Simulation summary

r²SCAN gives a single interstitial Rh atom in a-Sc2O3 (for q = 0, averaged over cells with only the lowest-energy site of each counted) (remark: not checked against measurements; a learned potential made the glass; the glass settled further in some cells) a solution energy referenced to bulk Rh of 2.49 eV and a solution energy referenced to the isolated Rh atom of -2.92 eV.

RPBE on rescaled r²SCAN geometries gives the V_Si–B complex in TaSi2 in P6_222, #180 (B with 7 Si and 5 Ta neighbors, incl. Si vacancy formation, μ_B from B2H6 with H2 as product, μ_Si from pure Si) (remark: not checked against measurements) a solution energy E_sol excluding zero-point energy of 1.51 eV and an energy of dissolution (r2SCAN ZPVE included) of 1.14 eV.

PBEsol on rescaled r²SCAN geometries predicts that the V_Al–He complex in AlMo3 in Pm-3n, #223 (He coordinated by 12 Mo, vacancy formation energy included, He referenced to He gas and removed Al to elemental Al) (remark: not checked against measurements) has a solution energy E_sol excluding zero-point energy of 6.03 eV and an energy of dissolution (r2SCAN ZPVE included) of 6.09 eV.

r²SCAN predicts that a B interstitial in AlTi2N in P6_3/mmc, #194 (lowest-energy site, B coordinated by 3 Al and 6 Ti, referenced to α-rhombohedral B) (remark: not checked against measurements) has a solution energy E_sol excluding zero-point energy of 0.81 eV.

PBEsol on r²SCAN geometries gives substitutional Ge on the N site in Ta4N5 in I4/m, #87 (most stable of the symmetry-inequivalent sites) (remark: not checked against measurements) an E_sol(Ge) vs. bulk Ge and N2 of 5.42 eV.

PBEsol on r²SCAN geometries gives substitutional Pt on the Ti site in TaTiN2 in I4_1/amd, #141 (alloy with ordered site occupancies) (remark: not checked against measurements) a solution energy of Pt relative to bulk Pt and bulk Ti of 6.43 eV.

r²SCAN+rVV10 on r²SCAN geometries gives amorphous BN (sp²-bonded) containing one interstitial Sc atom (q = +2 e, Fermi level in mid-gap, arithmetic mean over the global-minimum sites of the cells) (remark: not checked against measurements; the glass is a bond-switching model; charge or spin leaves the guest in some cells; the guest binds to a flaw of the glass in some cells; the glass settled further in some cells) a solution energy referenced to bulk Sc of -2.07 eV and a solution energy referenced to the isolated Sc atom of -6.27 eV.

PBEsol on r²SCAN geometries gives substitutional Na on the Ru site in RuSi in Pm-3m, #221 (chemical potentials bounded by the elemental phases or spontaneous vacancy formation, competing compounds not considered) (remark: not checked against measurements) a Na impurity formation energy in the Ru-rich limit, referenced to bulk Na of 3.64 eV and a Na impurity formation energy in the Si-rich limit, referenced to bulk Na of 2.72 eV.

PBE0-D3(BJ) on r²SCAN+rVV10 geometries predicts that one triplet O2 molecule in amorphous phase of Sc2O3 (most favorable site in one cell, center to nearest glass atom 2.02 Å before insertion, shortest contact after insertion 2.40 Å for O–O) (remark: not checked against measurements; a learned potential made the glass; bonds of the glass change; the search can miss sites where the gas takes an electron or reacts) has a solution energy E_sol (gas-phase reference, negative = bound) of 1.12 eV.

HSE06 on r²SCAN geometries predicts that an extra In atom in amorphous La2O3 (charge +3, Fermi level at mid-gap, mean over cells' lowest sites) (remark: not checked against measurements; a learned potential made the glass; the glass settled further in some cells; this method may prefer other sites) has a solution energy referenced to the isolated In atom of -2.47 eV.

r²SCAN+rVV10 on rescaled r²SCAN geometries predicts that C trapped at a vacancy of Ti in TiAlN2 in I41/amd (C next to 1 N, one Al atom moved from its own site to a site of Ti, host N displaced off the lattice sites, including the vacancy's formation, C taken from CH4 with release of H2, removed Ti referred to the pure element) (remark: not checked against measurements; a site further from the vacancy may bind it more) has a solution energy E_sol excluding zero-point energy of 8.32 eV and an energy of dissolution (r2SCAN ZPVE included) of 7.80 eV.

r²SCAN predicts that substitutional Au on the Os site in AlOs in Pm-3m, #221 (chemical potentials bounded by the elemental phases or spontaneous vacancy formation, competing compounds not considered) (remark: not checked against measurements) has an Au impurity formation energy in the Os-rich limit, referenced to bulk Au of -0.27 eV and an Au impurity formation energy in the Al-rich limit, referenced to bulk Au of -1.15 eV.

optB86b-vdW on r²SCAN geometries gives substitutional Ag on the C site in Mo2C in Pbcn, #60 (chemical potentials bounded by the elemental phases or spontaneous vacancy formation, competing compounds not considered) (remark: not checked against measurements) an Ag impurity formation energy in the Mo-rich limit, referenced to bulk Ag of 6.71 eV and an Ag impurity formation energy in the C-rich limit, referenced to bulk Ag of 7.27 eV.

r²SCAN+rVV10 on rescaled r²SCAN geometries predicts that a Cl interstitial in AlTa2C in P6_3/mmc, #194 (energetically preferred site, Cl with 2 Ta and 3 Al neighbors, referenced to Cl2 gas) (remark: not checked against measurements) has a solution energy E_sol excluding zero-point energy of 1.96 eV and an energy of dissolution (r2SCAN ZPVE included) of 2.00 eV.

PBEsol on r²SCAN geometries gives substitutional Sb on the B site in ZrB2 in P6/mmm, #191 (remark: not checked against measurements; may not be converged with the cell's size) a solution energy of Sb relative to bulk Sb and bulk B of 7.35 eV.

RPBE on rescaled r²SCAN geometries gives Cl trapped at a vacancy of W in WN in Pm-3m (Cl next to 3 W and 7 N, host N displaced off the lattice sites, including the vacancy's formation, Cl taken from HCl with release of H2, removed W referred to the pure element) (remark: not checked against measurements) a solution energy E_sol excluding zero-point energy of 4.33 eV and an energy of dissolution (r2SCAN ZPVE included) of 4.35 eV.

RPBE on r²SCAN geometries gives substitutional vanadium on the Ti site in Ti2N in P4_2/mnm, #136 (remark: not checked against measurements) a solution energy of V relative to bulk V and bulk Ti of 0.62 eV.

PBEsol on r²SCAN geometries gives substitutional Ir on the Al site in Al2Au in Fm-3m, #225 (remark: not checked against measurements) a solution energy of Ir relative to bulk Ir and bulk Al of 1.70 eV.

r²SCAN gives substitutional Rh on the C site in TaC in Fm-3m, #225 (chemical potentials bounded by the elemental phases or spontaneous vacancy formation, competing compounds not considered) (remark: not checked against measurements) a Rh impurity formation energy in the Ta-rich limit, referenced to bulk Rh of 3.44 eV and a Rh impurity formation energy in the C-rich limit, referenced to bulk Rh of 4.07 eV.

RPBE on r²SCAN geometries predicts that an extra La atom in amorphous Ni50Zr50 (relaxed from the largest voids, mean over sites) (remark: not checked against measurements; a learned potential made the glass) has a solution energy referenced to bulk La of 1.09 eV.

r²SCAN gives the V_Si–P complex in RhSi in Pnma, #62 (P coordinated by 6 Rh and 2 Si, vacancy formation energy included, P referenced to P2 gas and removed Si to elemental Si) (remark: not checked against measurements) a solution energy E_sol excluding zero-point energy of -0.78 eV and a zero-point-corrected energy of solution ΔE_sol of -0.75 eV.

r²SCAN gives W on Mo's site in MoC in P-6m2 (remark: not checked against measurements) a solution energy of W relative to bulk W and bulk Mo of -0.03 eV.

RPBE on rescaled r²SCAN geometries predicts that a C interstitial in IrO2 in P4_2/mnm, #136 (energetically most favorable site, C supplied by CH4 precursor, H2 given off) (remark: not checked against measurements) has a solution energy E_sol excluding zero-point energy of 5.02 eV and an energy of dissolution (r2SCAN ZPVE included) of 4.52 eV.

PBEsol on r²SCAN geometries predicts that substitutional Fe on the Al site in AlRh in Pm-3m, #221 (remark: not checked against measurements) has a solution energy of Fe relative to bulk Fe and bulk Al of 2.04 eV.

PBEsol on r²SCAN geometries predicts that a single interstitial La atom in a-MgSiO3 (q = +3 e, Fermi level in mid-gap, arithmetic mean over the global-minimum sites of the cells) (remark: not checked against measurements; a learned potential made the glass) has a solution energy referenced to bulk La of -4.41 eV and a solution energy referenced to the isolated La atom of -9.15 eV.

PBEsol on r²SCAN geometries gives substitutional Na on the vanadium site in V2N in P-31m, #162 (remark: not checked against measurements) a solution energy of Na relative to bulk Na and bulk V of 3.69 eV.

optB86b-vdW on r²SCAN geometries gives Mo on Si's site in TiSi in Pnma (remark: not checked against measurements) a solution energy of Mo relative to bulk Mo and bulk Si of 2.83 eV.

RPBE on r²SCAN geometries predicts that an Ir interstitial in Ni2Si in Pnma, #62 (remark: not checked against measurements; the whole cell distorts, so it may depend on the cell's size; it pushes an atom of Ni off its site) has a solution energy of Ir relative to bulk Ir of 2.64 eV.

RPBE on r²SCAN geometries gives a single interstitial Pt atom in a-Hf41Si11N48 (geometry-optimized from the largest cavities, site average) (remark: not checked against measurements; a learned potential made the glass) a solution energy referenced to bulk Pt of -0.76 eV.

RPBE on r²SCAN geometries predicts that Fe at a substitutional site in Hf in P6_3/mmc, #194 (remark: not checked against measurements) has a solution energy of Fe relative to bulk Fe of 0.94 eV.

r²SCAN predicts that F trapped at a vacancy of O in RuO2 in P42/mnm (F next to 3 Ru and 1 O, including the vacancy's formation, F taken from F2 gas, removed O referred to the pure element) (remark: not checked against measurements; run without spin, though r2SCAN would give the crystal moments) has a solution energy E_sol excluding zero-point energy of -0.76 eV and a zero-point-corrected energy of solution ΔE_sol of -0.72 eV.

PBEsol on rescaled r²SCAN geometries predicts that the V_Al–Cl complex in AlV2C in P6_3/mmc, #194 (Cl neighboring 3 V, incl. Al vacancy formation, μ_Cl from Cl2(g), μ_Al from pure Al) (remark: not checked against measurements) has a solution energy E_sol excluding zero-point energy of 2.01 eV and an energy of dissolution (r2SCAN ZPVE included) of 2.04 eV.